Computed values

DFT (LDA) run on O8ScSi2Ta (space group I-4m2), Al substituting for Si (Al_Si) (site 1 of 2), 25% Al-doped (remark: doubtful: the moment doesn't fit the electron count, so bands are partly filled on this k-mesh) finished: cell spin magnetic moment = 0.833 μB, largest atomic spin magnetic moment = 0.126 μB
DFT (PBEsol) run on HfSiO4 (space group P-6m2), P substituting for O (next to 1 Si), 1 in 24 finished: cell spin magnetic moment = 1 μB, largest atomic spin magnetic moment = 0.321 μB
DFT (PBEsol) run on ordered BaZr0.5Hf0.5O3 (space group P4/mmm), neutral Ba monovacancy (V_Ba), 30-atom simulation cell (remark: doubtful: the moment doesn't fit the electron count, so bands are partly filled on this k-mesh) finished: cell spin magnetic moment = 1.705 μB, largest atomic spin magnetic moment = 0.159 μB
DFT (PBE) run on SiO2 (space group I-4m2), Bi substituting for Si (site 2 of 2), 20% Bi finished: cell spin magnetic moment = 1 μB, largest atomic spin magnetic moment = 0.189 μB
DFT (r2SCAN) run on GeO3Zn ilmenite, neutral interstitial F (F_i), 40-atom simulation cell finished: cell spin magnetic moment = 1 μB, largest atomic spin magnetic moment = 0.251 μB
DFT (r2SCAN) run on ScIn2Al2N5 (space group R3m), Cd substituting for Al (site 1 of 2), 25% Cd finished: cell spin magnetic moment = 0.909 μB, largest atomic spin magnetic moment = 0.609 μB
PBEsol0 run on Zn3In2Te6 (space group P3m1), Ge substituting for In (4-fold site), 1 in 6 (remark: doubtful) finished: cell spin magnetic moment = 0.500 μB, largest atomic spin magnetic moment = 0.086 μB
DFT (PBE) run on Sc3Ga2AlN6 (space group P3m1), Cd substituting for Ga (site 1 of 2), 1 in 6 (remark: doubtful: the moment doesn't fit the electron count, so bands are partly filled on this k-mesh) finished: cell spin magnetic moment = 0.750 μB, largest atomic spin magnetic moment = 0.113 μB